DFT results

| formula | symmetry | system | method | result |
|---|---|---|---|---|
| AlF6LiRb2 | P-3m1, No. 164 | - | DFT (r2SCAN) | theoretical largest energy gap near the Fermi level 8.145 eV; theoretical HOMO-LUMO gap 8.145 eV |
| CdHg2Te3 | P3m1, No. 156 | substitutional Au on the Hg site (site 3 of 4), 1 in every 12 substituted | hybrid DFT (HSE06) | theoretical HOMO-LUMO gap 0.000 eV |